{"compound": "Ge3SSeTe (010) surface", "space_group": "Cm", "system": "4.0 Å slab", "method": "r2SCAN", "conduction band minimum below the vacuum level [eV]": 4.13}
{"compound": "ordered CuIn0.5Ga0.5O2 (11-20) surface", "space_group": "P-3m1", "system": "8.0 Å slab", "method": "PBE", "conduction band minimum below the vacuum level [eV]": 4.42}
{"compound": "zinc blende BP (110) surface", "system": "9.5 Å slab", "method": "HSE06", "conduction band minimum below the vacuum level [eV]": 4.82}
{"compound": "sphalerite-type CdSe (110) surface", "system": "6.5 Å slab", "method": "HSE06@PBE", "conduction band minimum below the vacuum level [eV]": 3.97, "experimental value": "CdSe (wurtzite, P63mc): electron affinity = 4.95 eV (300 K)"}
{"compound": "BiSbTe3", "space_group": "P2/m", "system": "isolated sheet, 1 layer thick", "method": "r2SCAN+D3(BJ)", "conduction band minimum below the vacuum level [eV]": 4.16}
{"compound": "BiSbBr6", "system": "isolated sheet", "method": "PBE", "conduction band minimum below the vacuum level [eV]": 4.32}
{"compound": "cotunnite-type ZrO2 (001) surface", "space_group": "Pnma", "system": "6.5 Å slab", "method": "PBE0@PBE", "conduction band minimum below the vacuum level [eV]": 1.96, "experimental value": "ZrO2 (phase not stated): electron affinity = 2.4 eV"}
{"compound": "ordered PbSnSe1.5S0.5", "system": "isolated sheet", "method": "PBEsol", "remark": "doubtful", "conduction band minimum below the vacuum level [eV]": 3.02}
{"compound": "PbSiO4 (100) surface", "space_group": "Pmn21", "system": "6.0 Å slab", "method": "LDA", "conduction band minimum below the vacuum level [eV]": 7.42}
{"compound": "scandium gallium aluminum nitride (ScGaAlN3)", "space_group": "I4mm", "system": "(110)-oriented surface, 6.5 Å slab", "method": "PBEsol", "conduction band minimum below the vacuum level [eV]": 2.70}
{"compound": "matlockite-type SrFBr", "space_group": "P4/nmm", "system": "(100) surface, 8.3 Å film", "method": "rVV10", "conduction band minimum below the vacuum level [eV]": 2.02}
{"compound": "Bi2AsSbSe3Te3", "system": "isolated sheet", "method": "r2SCAN", "remark": "doubtful", "conduction band minimum below the vacuum level [eV]": 4.66}